Computed values

Task: estimate the r2SCAN+rVV10 result for monoclinic SnTe5 (P2/m).
Answer: density 6.51 g/cm³, energy above competing phases 42 meV/atom, cohesive energy 2.72 eV/atom and states at Fermi level 0.40 per eV per atom

Task: estimate the r2SCAN meta-GGA result for the cubic Hf4Ru7As6(111) surface (Im-3m).
Answer: adsorption energy of whole CH4 in r2SCAN -0.16 eV

Q: What does r2SCAN meta-GGA give for TaIr2 (Pnma)?
A: The magnetic moment is 0.00 μB/atom.

Task: estimate the r2SCAN+rVV10 result for the hexagonal Mg2RhGa(0001) surface (P63/mmc).
Answer: work function 3.21 eV

Task: estimate the r2SCAN meta-GGA result for rhombohedral Au3GaAl8 (R3m).
Answer: density 6.59 g/cm³, energy above competing phases 76 meV/atom, cohesive energy 3.78 eV/atom and states at Fermi level 0.24 per eV per atom

Task: estimate the r2SCAN meta-GGA result for cubic Sm3Sb5O12 (I-43m) (remark: 4f moments left out).
Answer: magnetic moment 0.00 μB/atom

Q: What does the study of a defect (r2SCAN+rVV10, against HSE06's band edges, with one trapped carrier's self-interaction removed) give for C at the N position in hexagonal boron nitride (BN) (P63/mmc)?
A: The defect's formation energy in mid-gap, under the growth that favours it is 1.52 eV.

Q: What does r2SCAN+rVV10 give for monoclinic CdSbP (C2)?
A: The magnetic moment is 0.00 μB/atom.

Task: estimate the r2SCAN meta-GGA result for Ir8Pd3Hg3CdGa3Al6 (P4mm).
Answer: elongation of the equilibrium shape 1, flatness of the equilibrium shape 1.38, mean surface energy of the equilibrium shape 1.27 J/m², formation energy of a 5 nm particle -0.514 eV per atom and sphericity of the equilibrium shape 0.88

Task: estimate the r2SCAN+rVV10 result for monoclinic Li7Ag5Sc4Sn4O20 (C2/m).
Answer: density 5.55 g/cm³, energy above competing phases 35 meV/atom and cohesive energy 5.04 eV/atom

Q: What does r2SCAN, from the Fermi surface give for cubic Co2WAl (Fm-3m)?
A: The mean plasma frequency is 3.97 eV.

Task: estimate the r2SCAN meta-GGA result for rhombohedral CaYHf2N4 (R-3m).
Answer: volume 12.9 Å³/atom

Task: estimate the r2SCAN meta-GGA result for hexagonal W3Pt3C2 (P-6m2) (treated as non-magnetic).
Answer: calculated band gap 0.00 eV

Q: What does HSE06 hybrid DFT give for K19InSn(CN2)11 (P1)?
A: The calculated band gap is 3.66 eV.

Task: estimate the r2SCAN meta-GGA result for tetragonal Fe4CoGa4 (I4/mmm).
Answer: mean surface energy of the equilibrium shape 1.25 J/m², flatness of the equilibrium shape 1, elongation of the equilibrium shape 1.14, sphericity of the equilibrium shape 0.92 and formation energy of a 5 nm particle 0.089 eV per atom

Task: estimate the r2SCAN meta-GGA result for orthorhombic Re9Al8Si10 (Pmm2).
Answer: density 9.95 g/cm³, energy above competing phases 21 meV/atom, cohesive energy 5.79 eV/atom and states at Fermi level 0.15 per eV per atom

Task: estimate the r2SCAN meta-GGA result for cubic V4C3N (Pm-3m).
Answer: shear modulus 219 GPa and Young's modulus 529 GPa

Q: What does r2SCAN meta-GGA give for the cubic MgIrSn(110) surface (F-43m)?
A: The surface energy is 1.14 J/m2.

Q: What does r2SCAN meta-GGA give for the hexagonal Hf2SbN(10-12) surface (P63/mmc)?
A: The surface energy is 1.13 J/m2.

Q: What does r2SCAN meta-GGA give for tetragonal Zn2SnSiAs4 (I-4)?
A: The calculated least direct gap is 0.98 eV and the calculated band gap with spin-orbit coupling is 0.88 eV.

Q: What does r2SCAN meta-GGA give for the triclinic Y6Mg3O2N2H2Se6(1-22) surface (P-1)?
A: The adsorption energy of whole H2 in r2SCAN is -0.15 eV.

Task: estimate the r2SCAN meta-GGA result for the triclinic Fe2RuAl2Si3(011) surface (P-1).
Answer: surface energy 1.79 J/m2

Q: What does r2SCAN meta-GGA give for Mg2Rh2Hg (Cmcm)?
A: The formation energy is -0.30 eV/atom.

Task: estimate the r2SCAN+rVV10 result for Hf3Zr3O10Se2 (P21/c).
Answer: volume 12.6 Å³/atom